When a neutral vacancy on the N sublattice in CN<sub>2</sub>Ti<sub>3</sub> in P-3m1 (24-atom host supercell) is calculated with r²SCAN, the average displacement of first-nearest-neighbor atoms away from the defect site is 0.063 angstrom and the maximum change in position of a host atom is 0.068 angstrom.
We ran GGA-PBE on a neutral Hf-on-Fe antisite in C15 HfFe2 in Fd-3m (24-atom cell) and found that its average displacement of first-nearest-neighbor atoms away from the defect site is 0.067 angstrom and its maximum change in position of a host atom is 0.085 angstrom.
We ran r²SCAN on neutral antisite In on the Sb sublattice (next to 4 In) in As<sub>3</sub>Ga<sub>2</sub>In<sub>3</sub>Sb<sub>2</sub> in Cm (30-atom host supercell) and found that its average displacement of first-nearest-neighbor atoms away from the defect site is -0.031 angstrom and its maximum change in position of a host atom is 0.139 angstrom.
When a neutral vacancy on the Na sublattice (site 1 of 2) in Na<sub>2</sub>Cd<sub>3</sub>S<sub>4</sub> (sodium cadmium sulfide) in P-43m (36-atom host supercell) is calculated with GGA-PBEsol, the average displacement of first-nearest-neighbor atoms away from the defect site is -0.051 angstrom and the maximum change in position of a host atom is 0.110 angstrom.
We ran GGA-PBE on a neutral Ge vacancy (6-fold site) in Ge2STe in Cm (36-atom cell) and found that its average displacement of first-nearest-neighbor atoms away from the defect site is 0.115 angstrom and its maximum change in position of a host atom is 0.413 angstrom.
When neutral antisite Ta on the Zr sublattice in HfTa<sub>2</sub>ZrSi<sub>4</sub> (hafnium tantalum zirconium silicide) in Pmm2 (32-atom host supercell) is calculated with r²SCAN, the average displacement of first-nearest-neighbor atoms away from the defect site is -0.041 angstrom and the maximum change in position of a host atom is 0.077 angstrom.
We ran GGA-PBE on neutral antisite Si on the Pd sublattice in GePd<sub>3</sub>Pt<sub>3</sub>Si<sub>2</sub> in P31m (27-atom host supercell) and found that its average displacement of first-nearest-neighbor atoms away from the defect site is -0.038 angstrom and its maximum change in position of a host atom is 1.216 angstrom.
When a neutral vacancy on the Si sublattice (next to 1 Ge and 3 Si) in ordered Ge<sub>0.125</sub>Si<sub>0.875</sub> in P-43m (32-atom host supercell) is calculated with GGA-PBE, the average displacement of first-nearest-neighbor atoms away from the defect site is -0.116 angstrom and the maximum change in position of a host atom is 0.293 angstrom.
We ran GGA-PBE on a neutral vacancy on the Cd sublattice in ordered Cd<sub>0.5</sub>Zn<sub>0.5</sub>Te in R3m (28-atom host supercell) and found that its average displacement of first-nearest-neighbor atoms away from the defect site is -0.285 angstrom and its maximum change in position of a host atom is 0.340 angstrom.
We ran GGA-PBEsol on a neutral vacancy on the Ni sublattice in Ir<sub>2</sub>NiSi<sub>6</sub> (iridium nickel silicide) in C2/m (36-atom host supercell) and found that its average displacement of first-nearest-neighbor atoms away from the defect site is -0.047 angstrom and its maximum change in position of a host atom is 0.072 angstrom.
When a neutral vacancy on the Ca sublattice in CaZrPt<sub>6</sub>B (calcium zirconium platinum boride) in P4mm (36-atom host supercell) is calculated with GGA-PBEsol, the average displacement of first-nearest-neighbor atoms away from the defect site is -0.035 angstrom and the maximum change in position of a host atom is 0.119 angstrom.
We ran GGA-PBEsol on neutral antisite Sn on the Ge sublattice (site 5 of 5) in ordered Sn<sub>0.125</sub>Ge<sub>0.875</sub> in Amm2 (32-atom host supercell) and found that its average displacement of first-nearest-neighbor atoms away from the defect site is 0.119 angstrom and its maximum change in position of a host atom is 0.126 angstrom.
When a neutral vacancy on the N sublattice (site 2 of 3) in ordered Sc<sub>0.8</sub>Al<sub>0.2</sub>N in R-3m (40-atom host supercell) is calculated with GGA-PBE, the average displacement of first-nearest-neighbor atoms away from the defect site is 0.061 angstrom and the maximum change in position of a host atom is 0.062 angstrom.
When a neutral vacancy on the Cu sublattice in ScCu<sub>2</sub>GaO<sub>4</sub> (scandium copper gallium oxide) in P-3m1 (32-atom host supercell) is calculated with GGA-PBE, the average displacement of first-nearest-neighbor atoms away from the defect site is 0.088 angstrom and the maximum change in position of a host atom is 0.103 angstrom.
We ran PBE+D3(BJ) on a neutral vacancy on the Se sublattice (site 4 of 4) in MoSSe in P3m1 (36-atom host supercell) and found that its average displacement of first-nearest-neighbor atoms away from the defect site is -0.022 angstrom and its maximum change in position of a host atom is 0.034 angstrom.
When a neutral vacancy on the O sublattice (site 1 of 2) in GeMg<sub>2</sub>O<sub>6</sub>Si in R3 (40-atom host supercell) is calculated with GGA-PBEsol, the average displacement of first-nearest-neighbor atoms away from the defect site is -0.014 angstrom and the maximum change in position of a host atom is 0.391 angstrom.